First-principles data

## FeS in R3m
r2SCAN results
magnetic moment: 0.00 μB/atom

## Be3Ti4Si3 in Pmmm, #47
r2SCAN results
magnetic moment: 0.00 μB/atom

## PdMgEu in Pnma, #62
r2SCAN results
magnetic moment: 2.37 μB/atom

## Al2MnMgO6 in R3, #146
r2SCAN+U results
remark: the magnetic order is undecided
magnetic moment: 0.30 μB/atom

## Tl2SrTe2 in R-3m
r2SCAN+rVV10 results
magnetic moment: 0.00 μB/atom

## ReMo3Hf2 in P63/mmc, #194
r2SCAN results
magnetic moment: 0.00 μB/atom

## RuGdC2 in Cmcm, #63
r2SCAN results
magnetic moment: 1.71 μB/atom

## PdSi2S5 in Amm2
optB86b-vdW results
magnetic moment: 0.00 μB/atom

## Na2Pd3Tl in P6/mmm
r2SCAN results
magnetic moment: 0.00 μB/atom

## Cl3AsF6 in P2/c, #13
r2SCAN+rVV10 results
magnetic moment: 0.00 μB/atom

## dichromium nitride in P-31m, #162
r2SCAN results
magnetic moment: 0.00 μB/atom

## LaLi3Sb2 in P-3m1, #164
r2SCAN+rVV10 results
magnetic moment: 0.00 μB/atom